First-principles data

r²SCAN+rVV10 predicts that the band of the O-H stretch of OH bonded to Hf (one mode per cell) at the reacting site before the step O-H* + HfCl4 → O-HfCl3* + HCl on amorphous HfO2 with 6.7 OH per nm² (1.2 nm² cell) (remark: not checked against measurements; one small patch, and a learned potential made the glass) has an IR intensity per cell from the dynamic dipole normal to the surface of 9.9 km/mol.

r2SCAN gives an O vacancy near the interface of SiO2 on strain-relaxed Si0.25Ge0.75(001) (a-SiO2, distance to interface 2: 0.5 Å, site coordination: 2 Si, E_F = E_VBM(Si0.25Ge0.75), reference: O2 molecule) (remark: one site in one model; not checked against measurements) a ΔH_f (q = 0) of 5.06 eV.

LAK on r²SCAN geometries gives an O atom (bonded to 3 In; 3.52 Å from the defect) at an O vacancy (charge 0; the missing O was bonded to 3 In and 1 Ga; nearest metals Ga at 1.7 Å, In at 1.9 Å, In at 2.4 Å, In at 2.9 Å and In at 3.5 Å) in a-In–Ga–Zn–O with cation ratio In:Ga:Zn = 10:1:1 (remark: such values missed their lab check; a learned potential made the glass) a ¹⁷O NMR quadrupolar coupling parameter C_Q of 4.81 MHz.

r²SCAN with HSE06 band edges gives a Cr interstitial defect (Cr_i) in Zn4SeS3 (P-43m) (ordered alloy) (remark: a lower state may be missing; less sure for a partly filled d or f shell; a charge may not be stable; an unsure finite-size correction; the host's gap may be too narrow) a charge-state transition level (2+/3+) referenced to the VBM of 0.13 eV and a charge-state transition level (2+/3+) under the CBM of 2.90 eV.

PBEsol on HSE06 geometries predicts that a defect pair of As incorporated on the N sublattice and Fe incorporated on the Ga sublattice (AsN–FeGa) in α-gallium(III) nitride (charge 0, spin 5/2, about C3v symmetry, nucleus: Ga with 4 N at 1.94 to 1.96 Å, 3.22 Å from the atom with the most spin, mean of 6 alike) has a ⁶⁹Ga quadrupole coupling constant of 5.36 MHz and a spin-up minus spin-down electron count in the atom's Voronoi cell of 0.013 electrons.

HSE06 predicts that Cu_Ga point defect close to the interface of amorphous Al2O3 on amorphous InGa3Zn2O8 (0.4 Å deep in the a-InGa3Zn2O8 layer measured from interface 1, bonded to 4 O) (remark: one site in one model; a metastable level; includes a wider rearrangement of the stack; not converged with the cell's size; its depth differs with its charge) has a defect level (+3/0) above E_V of a-InGa3Zn2O8 of 1.02 eV, a defect level (+2/+1) above E_V of a-InGa3Zn2O8 of 1.71 eV, a trap depth below the conduction band of amorphous InGa3Zn2O8, +2/+1 transition of 1.15 eV, a defect level (+2/+1) above E_V of a-Al2O3 of 1.45 eV and a trap depth below the conduction band of amorphous Al2O3, +2/+1 transition of 3.99 eV.

LDA on r²SCAN+rVV10 geometries gives an unsupported (001) nanosheet comprising 6 cationic layers of m-Hf0.5Zr0.5O2 (P21/c) (Hf and Zr in alternate planes, 2×1 cell, bare, doped with 1 Ce for Hf per 53 Å² cell, dopants in the outermost cation layer at the face with the lower vacuum level before doping) (remark: not checked against measurements) a Ce solution energy with fluorite CeO2 as the Ce source and monoclinic HfO2 as the sink of -0.348 eV per Ce and a doping-induced change in the vacuum-level step (face with the higher undoped vacuum level minus face with the lower) of 0.60 eV.

r2SCAN gives polar orthorhombic (Pca21) Hf0.5Zr0.5O2 with Lu on 6.25% of the cation sites and compensating vacancies on 1.56% of the O sites (ε = -2% (biaxial), (001) film, Hf15Zr15Lu2O63 SQS supercell, uniform P reversal along the tetragonal-mediated path) (remark: the same calculation in r2SCAN+rVV10 missed its lab check; real films switch at far lower fields) an intrinsic E_c from the steepest slope of the path (forward) of 10.9 MV/cm and an intrinsic switching field from the maximum slope of the energy path, backward of 9.1 MV/cm.

transition-state theory with Eckart tunneling on CCSD(T)//ωB97X-D3(BJ) predicts that the gas-phase formation of InCl3 and CH4 from In(CH3)Cl2 and HCl by protonolysis (remark: the same calculation in ωB97M-V missed its lab check on rates; its basis overbinds saddles with such heavy atoms, so the barrier is probably too low) has a log₁₀ of the second-order rate constant (cm³ molecule⁻¹ s⁻¹) in the infinite-pressure limit at 100 °C of -21.5, a log₁₀ of the second-order rate constant (cm³ molecule⁻¹ s⁻¹) in the infinite-pressure limit at 200 °C of -19.9, a log₁₀ of the second-order rate constant (cm³ molecule⁻¹ s⁻¹) in the infinite-pressure limit at 300 °C of -18.7 and a log₁₀ of the second-order rate constant (cm³ molecule⁻¹ s⁻¹) in the infinite-pressure limit at 400 °C of -17.9.

r²SCAN+rVV10//rev-vdW-DF2 gives the reaction HCl* → Cl* + H* on Al-terminated NiAl(100) (remark: the same calculation in rev-vdW-DF2 missed its lab check; probably too high; no saddle, as the path falls straight to the products; a reactant or product has no intact minimum) an apparent activation energy along the proposed path, relative to the reactant in the gas phase of -0.56 eV.

r2SCAN gives Zr at the Mo(110)/Si-terminated 3C-SiC(111) coincidence interface (0.84 nm² of interface per solute atom, surface cell ratio 6:5, relative rotation 19.5°, residual SiC strain 2.3% / 0.2%) (remark: this method missed its lab check; an idealized interface, with no sites tried inside the SiC) a ΔW_sep per solute atom (Rice-Wang), solute on the Mo fracture surface, negative for embrittlement of -0.08 eV and a change in the Griffith work of interfacial separation due to the solute (solute on the Mo fracture surface) of -0.02 J/m².

RPBE gives a single Sb adatom at a close-packed step on vicinal Au(100) an energy change on moving from the terrace to the foot of the step of 0.163 eV.